Calculated properties

* bare RuAl(110) surface, Ta atom (bonded to 5 F, and to 2 Ru and Al of the surface) of intact adsorbed TaF5, surface coverage 1.00 nm⁻²: r2SCAN+rVV10 shortest Ta–F bond length 1.87 angstrom, maximum bond distance r$_{max}$(Ta–F) 2.13 angstrom, d(Ta–Ru_surf) 2.71 angstrom, d(Ta–Al_surf) 3.16 angstrom, height above the topmost non-hydrogen atom of the adsorbate-free surface 2.3 angstrom